We ran GGA-PBEsol on yttrium on the scandium site in Sc2MgS4 (space group No. 141) (on 1 of 8 sublattice sites) and found that its substitution energy E_sub is -0.29 eV.
We ran PET-OMAD-S (machine-learned potential) on the AgKTe (100) surface (space group No. 129) (9.4 Å thick film) and found that its surface energy is 0.30 J m-2.
We ran DFT-LDA on a 2D slab of CrSiTe3 (space group No. 148) (2 monolayers) and found that its directional harmonic mean hole mass ⟨1/m_h*⟩⁻¹ is 0.250 m₀ and its maximum atom-resolved spin moment is 3.474 μ_B.
When the AlCu2Co2 (001) surface (space group No. 139) (21.9 Å thick film) is calculated with GGA-PBE, the electron work function is 4.46 eV.